Relaxed structures from a DFT study of Sc on Hf's site in HfZrO4 (P21)

They can include metastable forms and reference structures, such as a clean host or a free molecule. Learned potentials proposed many of the starting structures, and made any amorphous part.

A periodic cell (Hf15O64ScZr16, charge -1), relaxed in HSE06 with forces of up to 0.12 eV/Å left:
96
Lattice="-0.0046 0 10.5321 10.0993 0 5.2652 -0.0023 10.1551 5.266" pbc="T T T"
O 2.192 0.748 1.929
Zr 1.184 2.528 2.445
Zr 3.85 0.011 2.784
O 2.876 3.261 3.342
O 5.222 1.275 3.844
O 0.189 1.277 3.855
O 0.183 6.351 3.855
O 0.182 3.814 4.06
O 2.865 0.731 4.566
O 7.893 0.738 4.557
O 2.867 5.798 4.565
Hf 3.866 2.539 5.093
Hf 1.174 0.006 5.428
Hf 6.219 -0.001 5.437
Hf 1.179 5.074 5.438
O 2.184 3.267 5.969
O 7.243 3.273 5.972
O 2.198 8.297 5.992
O 4.855 1.277 6.475
O 9.886 1.289 6.499
O 4.861 6.35 6.473
O 4.871 3.813 6.683
O 2.16 0.715 7.188
O 7.211 0.713 7.192
O 2.161 5.774 7.202
O 7.219 5.796 7.193
Zr 1.173 2.537 7.744
Zr 6.233 2.542 7.731
Zr 1.183 7.633 7.709
Zr 6.231 7.626 7.737
Zr 8.936 0.015 8.034
Zr 3.849 0.014 8.089
Zr 3.861 5.08 8.069
Zr 8.916 5.087 8.069
O 2.874 3.262 8.602
O 7.925 3.261 8.604
O 2.872 8.342 8.616
O 7.915 8.339 8.61
O 0.134 1.305 9.087
O 5.247 1.274 9.115
O 0.174 6.361 9.119
O 5.226 6.353 9.117
O 0.186 3.826 9.331
O 5.229 3.811 9.329
O 0.185 8.899 9.311
O 5.233 8.889 9.326
O 2.871 0.749 9.807
O 7.916 0.735 9.816
O 2.858 5.819 9.828
O 7.908 5.815 9.825
Hf 3.852 2.516 10.358
Hf 8.924 2.537 10.358
Hf 3.866 7.625 10.365
Hf 8.94 7.64 10.362
Hf 6.234 0.004 10.697
Hf 1.17 5.094 10.707
Hf 6.226 5.077 10.702
O 2.194 3.3 11.238
O 7.243 3.276 11.236
O 2.179 8.352 11.241
O 7.233 8.351 11.236
O 4.873 1.276 11.733
O 9.912 1.276 11.726
O 9.908 6.343 11.735
O 4.859 6.351 11.735
O 4.862 8.89 11.947
O 9.901 8.874 11.943
O 4.877 3.812 11.958
O 9.918 3.809 11.953
O 7.226 0.724 12.451
O 2.166 5.809 12.463
O 7.219 5.8 12.457
Zr 6.235 2.542 13.002
Zr 1.165 7.645 13.011
Zr 6.228 7.627 12.998
Zr 8.927 0.011 13.339
Zr 3.857 5.08 13.328
Zr 8.914 5.086 13.333
O 7.917 3.274 13.876
O 2.876 8.329 13.873
O 7.917 8.338 13.872
O 5.225 6.348 14.379
O 5.231 3.812 14.597
O 0.175 8.893 14.564
O 5.232 8.892 14.592
O 7.905 5.82 15.093
Hf 8.935 2.523 15.632
Hf 3.859 7.618 15.632
Hf 8.92 7.63 15.617
Hf 6.226 5.076 15.967
Sc 1.188 10.134 15.973
O 7.234 8.35 16.505
O 9.902 6.367 17.011
O 9.921 3.829 17.211
O 4.869 8.893 17.214
O 9.907 8.9 17.196

A periodic cell (Hf15O64ScZr16, net moment 1 μB), relaxed in HSE06:
96
Lattice="-0.0046 0 10.5321 10.0993 0 5.2652 -0.0023 10.1551 5.266" pbc="T T T"
O 2.197 0.747 1.884
Zr 1.184 2.527 2.448
Zr 3.844 0.002 2.787
O 2.87 3.268 3.344
O 5.217 1.27 3.82
O 0.186 1.271 3.858
O 0.183 6.344 3.851
O 0.18 3.812 4.059
O 2.849 0.739 4.57
O 7.904 0.746 4.555
O 2.858 5.807 4.559
Hf 3.868 2.541 5.084
Hf 1.173 5.069 5.434
O 2.193 3.268 5.981
O 7.245 3.27 5.975
O 2.188 8.314 5.991
O 4.869 1.262 6.442
O 9.854 1.287 6.52
O 4.859 6.344 6.469
O 4.87 3.799 6.685
O 7.194 0.7 7.197
O 2.165 5.777 7.199
O 7.223 5.802 7.187
O 2.189 0.726 7.267
Zr 6.238 2.531 7.723
Zr 1.164 2.56 7.746
Zr 1.18 7.622 7.718
Zr 6.227 7.624 7.73
Zr 8.916 0.017 8.062
Zr 3.867 5.082 8.052
Zr 8.921 5.081 8.06
O 2.88 3.239 8.628
O 7.922 3.259 8.604
O 2.861 8.34 8.617
O 7.904 8.35 8.61
O 0.156 1.301 9.108
O 5.183 1.277 9.104
O 0.177 6.36 9.124
O 5.225 6.352 9.107
O 0.191 3.829 9.328
O 5.249 3.832 9.323
O 0.181 8.902 9.33
O 5.221 8.887 9.324
O 2.783 0.778 9.816
O 7.899 0.751 9.819
O 2.863 5.808 9.819
O 7.91 5.816 9.814
Hf 8.926 2.542 10.358
Hf 3.909 2.626 10.384
Hf 3.864 7.608 10.354
Hf 8.929 7.62 10.355
Hf 6.228 0 10.698
Hf 1.173 5.099 10.712
Hf 6.24 5.093 10.701
Hf 6.233 10.143 10.678
Hf 1.167 10.154 10.703
O 7.24 3.28 11.235
O 7.236 8.343 11.233
O 2.21 3.317 11.251
O 2.197 8.369 11.254
O 4.841 1.272 11.694
O 9.93 1.279 11.737
O 4.867 6.349 11.731
O 9.912 6.343 11.734
O 4.876 3.815 11.946
O 9.911 3.813 11.949
O 4.879 8.874 11.938
O 9.881 8.869 11.962
O 7.219 0.731 12.449
O 2.176 5.826 12.457
O 7.23 5.804 12.453
Zr 6.243 2.544 13.002
Zr 1.173 7.641 13.019
Zr 6.244 7.609 13.002
Zr 8.926 0.01 13.341
Zr 3.855 5.087 13.332
Zr 8.923 5.089 13.336
Zr 3.918 10.122 13.264
O 7.919 3.274 13.876
O 2.88 8.346 13.876
O 7.914 8.342 13.884
O 5.225 6.347 14.377
O 5.232 3.813 14.591
O 0.155 8.885 14.576
O 5.221 8.9 14.591
O 7.902 5.82 15.088
Hf 8.937 2.535 15.633
Hf 3.851 7.61 15.63
Hf 8.918 7.623 15.628
Hf 6.225 5.073 15.967
Sc 1.05 10.092 16.04
O 7.233 8.36 16.505
O 9.906 6.365 17.012
O 9.93 3.822 17.205
O 4.858 8.892 17.212
O 9.915 8.899 17.211

A periodic cell (Hf15O64ScZr16, charge +1), relaxed in DD-RSH-CAM with forces of up to 0.11 eV/Å left:
96
Lattice="-0.0046 0 10.5321 10.0993 0 5.2652 -0.0023 10.1551 5.266" pbc="T T T"
Zr 1.125 2.614 2.464
O 2.832 3.302 3.364
O 0.189 1.264 3.811
O 5.267 1.252 3.836
O 0.158 6.321 3.815
O 0.17 3.8 4.052
O 2.816 0.777 4.427
O 2.821 5.853 4.517
O 7.933 0.735 4.554
Hf 3.863 2.532 5.074
Hf 1.181 5.064 5.432
O 2.225 3.292 6
O 7.25 3.262 5.995
O 2.164 8.29 6.004
O 4.879 1.232 6.4
O 4.864 6.322 6.427
O 9.908 1.285 6.516
O 4.882 3.772 6.706
O 7.193 0.709 7.196
O 2.23 0.762 7.242
O 2.182 5.778 7.184
O 7.233 5.814 7.15
Zr 1.182 2.544 7.746
Zr 6.224 2.51 7.737
Zr 1.197 7.601 7.71
Zr 6.241 7.58 7.706
Zr 3.858 5.043 8.046
Zr 8.894 5.079 8.046
Zr 8.915 0.007 8.057
Zr 3.987 10.111 8.099
O 7.901 3.274 8.607
O 2.851 8.395 8.617
O 7.867 8.352 8.605
O 2.849 3.238 8.702
O 0.159 1.263 9.073
O 4.976 1.255 9.101
O 5.198 6.338 9.068
O 0.153 6.35 9.095
O 0.182 3.813 9.348
O 5.252 3.811 9.34
O 0.171 8.903 9.341
O 5.22 8.881 9.321
O 7.846 0.793 9.78
O 2.831 5.847 9.786
O 7.881 5.822 9.778
Hf 3.858 7.579 10.34
Hf 8.895 7.568 10.348
Hf 8.915 2.53 10.359
Hf 3.916 2.652 10.47
O 2.668 0.889 10.745
Hf 1.171 5.107 10.695
Hf 6.242 5.079 10.692
Hf 1.185 10.147 10.686
Hf 6.28 10.131 10.68
O 7.249 8.341 11.239
O 7.27 3.305 11.257
O 2.237 3.431 11.338
O 2.26 8.434 11.282
O 4.957 1.297 11.743
O 9.955 1.266 11.694
O 4.883 6.335 11.697
O 9.925 6.327 11.711
O 4.918 8.842 11.927
O 4.898 3.816 11.963
O 9.933 3.8 11.954
O 9.877 8.856 11.974
O 2.372 0.829 12.155
O 7.27 0.748 12.432
O 7.257 5.814 12.428
O 2.206 5.91 12.427
Zr 6.275 2.535 13.001
Zr 1.166 7.631 13.014
Zr 6.268 7.573 13.011
Zr 3.933 10.058 13.168
Zr 3.831 5.082 13.316
Zr 8.928 5.066 13.325
O 7.922 3.281 13.901
O 7.904 8.367 13.888
O 2.803 8.484 13.946
O 5.187 6.335 14.337
O 5.206 3.796 14.597
O 0.093 8.828 14.559
O 5.219 8.883 14.575
O 7.868 5.841 15.056
Hf 8.936 2.514 15.629
Hf 3.834 7.608 15.625
Hf 8.912 7.609 15.612
Hf 6.224 5.045 15.948
Sc 0.93 9.99 15.958
Hf 6.225 10.134 15.955
O 7.254 8.383 16.507
O 9.916 6.366 16.985
O 9.924 3.834 17.218
O 4.877 8.876 17.205
O 9.948 8.891 17.21
Zr 8.919 10.14 18.572

A periodic cell (Hf15O64ScZr16, charge -1), relaxed in DD-RSH-CAM with forces of up to 0.13 eV/Å left:
96
Lattice="-0.0046 0 10.5321 10.0993 0 5.2652 -0.0023 10.1551 5.266" pbc="T T T"
O 2.22 0.773 1.913
Zr 1.187 2.512 2.446
O 2.851 3.285 3.358
O 0.172 1.268 3.832
O 5.204 1.267 3.82
O 0.165 6.343 3.831
O 0.162 3.807 4.083
O 2.846 0.751 4.549
O 7.873 0.759 4.54
O 2.847 5.819 4.548
Hf 3.861 2.524 5.094
Hf 1.183 5.06 5.437
O 2.204 3.287 5.986
O 7.262 3.293 5.99
O 2.219 8.319 6.011
O 4.874 1.27 6.453
O 9.907 1.279 6.477
O 4.881 6.342 6.452
O 4.888 3.805 6.707
O 2.183 0.739 7.17
O 7.234 0.737 7.175
O 2.185 5.797 7.186
O 7.243 5.82 7.177
Zr 1.178 2.523 7.745
Zr 6.237 2.527 7.733
Zr 1.188 7.62 7.71
Zr 6.235 7.612 7.739
Zr 8.935 0.002 8.03
Zr 3.846 10.152 8.048
Zr 3.844 0 8.087
Zr 3.858 5.066 8.068
Zr 8.913 5.073 8.067
O 2.849 3.287 8.618
O 7.902 3.285 8.621
O 2.849 8.367 8.633
O 7.891 8.363 8.627
O 0.114 1.301 9.062
O 5.229 1.265 9.091
O 5.208 6.345 9.093
O 0.156 6.352 9.095
O 0.166 8.892 9.332
O 5.214 8.881 9.348
O 0.166 3.818 9.353
O 5.209 3.803 9.352
O 2.85 0.768 9.787
O 7.897 0.755 9.798
O 2.838 5.839 9.812
O 7.889 5.836 9.808
Hf 3.845 2.5 10.358
Hf 8.919 2.522 10.36
Hf 3.861 7.611 10.367
Hf 8.936 7.627 10.363
Hf 1.175 5.079 10.707
Hf 6.232 5.063 10.701
Hf 1.177 10.146 10.693
Hf 6.222 10.14 10.702
O 2.214 3.319 11.255
O 7.263 3.296 11.253
O 2.198 8.372 11.259
O 7.253 8.371 11.253
O 4.892 1.268 11.711
O 9.931 1.268 11.704
O 4.878 6.343 11.713
O 9.928 6.335 11.714
O 4.896 3.806 11.982
O 9.936 3.801 11.976
O 4.88 8.882 11.972
O 9.916 8.862 11.966
O 7.25 0.748 12.433
O 2.189 5.834 12.447
O 7.243 5.824 12.441
Zr 6.239 2.528 13.003
Zr 1.168 7.632 13.014
Zr 6.232 7.613 13
Zr 3.853 5.066 13.327
Zr 8.911 5.072 13.332
O 7.893 3.298 13.892
O 2.853 8.352 13.889
O 7.894 8.364 13.888
O 5.207 6.34 14.355
O 5.211 3.804 14.619
O 0.156 8.886 14.584
O 5.212 8.885 14.614
O 7.886 5.84 15.076
Hf 8.93 2.509 15.636
Hf 3.853 7.604 15.634
Hf 8.916 7.616 15.618
Hf 6.231 5.061 15.966
Sc 1.193 10.117 15.976
Hf 6.236 10.145 15.961
O 7.254 8.37 16.521
O 9.922 6.359 16.989
O 9.939 3.822 17.235
O 4.888 8.885 17.239
O 9.924 8.892 17.218
Zr 8.921 10.15 18.604

A periodic cell (Hf15O64ScZr16, net moment 1 μB), relaxed in DD-RSH-CAM:
96
Lattice="-0.0046 0 10.5321 10.0993 0 5.2652 -0.0023 10.1551 5.266" pbc="T T T"
O 2.205 0.758 1.886
Zr 1.191 2.509 2.45
O 2.853 3.286 3.358
O 0.169 1.269 3.844
O 5.199 1.265 3.794
O 0.169 6.339 3.827
O 0.164 3.806 4.075
O 7.889 0.766 4.537
O 2.844 5.824 4.543
O 2.835 0.754 4.557
Hf 3.865 2.527 5.085
Hf 1.18 5.059 5.429
O 2.208 3.285 5.995
O 7.265 3.288 5.987
O 2.207 8.334 6.008
O 4.886 1.247 6.419
O 4.874 6.337 6.448
O 9.868 1.275 6.507
O 4.889 3.791 6.703
O 7.213 0.718 7.18
O 2.186 5.793 7.183
O 7.247 5.825 7.169
O 2.208 0.744 7.258
Zr 1.172 2.547 7.746
Zr 6.244 2.517 7.724
Zr 1.188 7.608 7.718
Zr 6.234 7.614 7.732
Zr 3.866 5.068 8.046
Zr 3.836 10.144 8.047
Zr 8.913 0.007 8.062
Zr 8.919 5.069 8.053
O 2.866 3.25 8.647
O 7.905 3.279 8.614
O 2.842 8.361 8.633
O 7.883 8.377 8.625
O 0.152 1.293 9.096
O 5.163 1.277 9.076
O 5.208 6.347 9.082
O 0.162 6.356 9.101
O 0.177 3.822 9.34
O 5.238 3.832 9.342
O 5.205 8.88 9.343
O 0.165 8.898 9.351
O 2.781 0.775 9.82
O 7.879 0.771 9.8
O 2.849 5.822 9.803
O 7.897 5.836 9.794
Hf 8.92 2.532 10.36
Hf 3.916 2.625 10.389
Hf 3.862 7.595 10.355
Hf 8.924 7.606 10.355
Hf 1.181 5.081 10.709
Hf 6.254 5.086 10.697
Hf 1.173 10.142 10.704
Hf 6.244 10.128 10.671
O 7.256 3.3 11.249
O 7.255 8.359 11.247
O 2.231 3.328 11.264
O 2.221 8.391 11.269
O 4.852 1.264 11.669
O 9.945 1.275 11.722
O 4.886 6.341 11.712
O 9.931 6.336 11.714
O 4.896 3.81 11.964
O 9.929 3.807 11.964
O 4.901 8.865 11.956
O 9.898 8.859 11.983
O 7.242 0.752 12.434
O 2.198 5.847 12.439
O 7.254 5.824 12.438
Zr 6.253 2.529 13.005
Zr 1.18 7.633 13.021
Zr 6.254 7.594 13.004
Zr 3.852 5.076 13.33
Zr 8.924 5.078 13.333
Zr 3.914 10.11 13.252
O 7.902 3.293 13.888
O 2.865 8.363 13.886
O 7.895 8.363 13.898
O 5.21 6.344 14.355
O 5.218 3.806 14.607
O 0.139 8.877 14.597
O 5.204 8.9 14.607
O 7.887 5.837 15.07
Hf 8.94 2.523 15.634
Hf 3.845 7.605 15.631
Hf 8.916 7.611 15.63
Hf 6.232 5.061 15.964
Hf 6.229 10.144 15.961
Sc 1.045 10.073 16.051
O 7.252 8.378 16.518
O 9.927 6.357 16.991
O 9.95 3.815 17.224
O 4.881 8.885 17.236
O 9.933 8.892 17.231
Zr 8.927 10.153 18.606
